DFT (r2SCAN) gives the (01-12) surface of rhombohedral In2Ti5N3 (R-3m) a CO adsorption energy (r2SCAN) of -1.704 eV.
DFT (r2SCAN) gives the (011) surface of MnP-type PtGe (Pnma) a CO adsorption energy (r2SCAN) of -0.682 eV.
DFT (r2SCAN) predicts that hexagonal Ti5Si3 (remark: −3.35 eV and −4.97 eV on other faces) has a CO adsorption energy (r2SCAN) of -3.517 eV.
DFT (r2SCAN) gives the (11-26) surface of Ti4O (R-3) a CO adsorption energy (r2SCAN) of -4.533 eV.
DFT (r2SCAN) predicts that the (100) surface of cubic Hf8C7 (Fm-3m) (slab: large) has a CO adsorption energy (r2SCAN) of -3.384 eV.
DFT (r2SCAN) gives the (112) surface of tetragonal ThPt2Ge2 (P4/nmm) a CO adsorption energy (r2SCAN) of -1.219 eV.
DFT (r2SCAN) gives the (100) surface of cubic Hf3TiC4 (Pm-3m) (slab: large) a CO adsorption energy (r2SCAN) of -1.57 eV.
DFT (r2SCAN) gives the (111) surface of Ti4Ni2O (Fd-3m) (slab: large) a CO adsorption energy (r2SCAN) of -3.424 eV.
DFT (r2SCAN) gives triclinic Rh18B11 (P1) a CO adsorption energy (r2SCAN) of -2.271 eV.
DFT (r2SCAN) predicts that Ti8N5 (P-4m2) (remark: −4.76 eV on another face) has a CO adsorption energy (r2SCAN) of -3.675 eV.
DFT (r2SCAN) predicts that the (0001) surface of rhombohedral Ti2Nb2C3 (R-3m) has a CO adsorption energy (r2SCAN) of -2.97 eV.
DFT (r2SCAN) gives the (111) surface of cubic Sr8Rh5 (Pm-3m) a CO adsorption energy (r2SCAN) of -3.09 eV.
DFT (r2SCAN) gives the (10-10) surface of Ta3AlC2 MAX phase a CO adsorption energy (r2SCAN) of -1.742 eV.
DFT (r2SCAN) gives the (11-21) surface of trigonal YbMg2Bi2 (P-3m1) a CO adsorption energy (r2SCAN) of -0.87 eV, a H2O adsorption energy (r2SCAN) of -1.02 eV and a r2SCAN adsorption energy difference (CO minus H2O) of 0.16 eV.
DFT (r2SCAN) gives the (10-12) surface of anti-NiAs-type RhB a CO adsorption energy (r2SCAN) of -1.476 eV.
DFT (r2SCAN) predicts that the (110) surface of cubic MgHfIr2 (Fm-3m) has a CO adsorption energy (r2SCAN) of -2.483 eV.
DFT (r2SCAN) predicts that the (111) surface of cubic PtCu3 (Pm-3m) has a CO adsorption energy (r2SCAN) of -1.74 eV.
DFT (r2SCAN) predicts that the (01-18) surface of rhombohedral Zr4CN3 (R-3m) (slab: large) has a CO adsorption energy (r2SCAN) of -1.07 eV.
DFT (r2SCAN) predicts that the (100) surface of cubic Ti8N7 (Fm-3m) has a CO adsorption energy (r2SCAN) of -3.476 eV.
DFT (r2SCAN) predicts that the (011) surface of MnP-type RhSb has a CO adsorption energy (r2SCAN) of -1.18 eV.
DFT (r2SCAN) predicts that the (001) surface of monoclinic Pd5S2 (C2/c) (slab: large) has a CO adsorption energy (r2SCAN) of -1.243 eV.
DFT (r2SCAN) predicts that the (013) surface of orthorhombic MnPd2 (Pnma) has a CO adsorption energy (r2SCAN) of -1.955 eV.
DFT (r2SCAN) gives the (121) surface of tetragonal MnPd4 (I4/m) a CO adsorption energy (r2SCAN) of -2.076 eV.
DFT (r2SCAN) predicts that the (31-3) surface of monoclinic Mn2Pd5Au5 (C2/m) has a CO adsorption energy (r2SCAN) of -1.348 eV.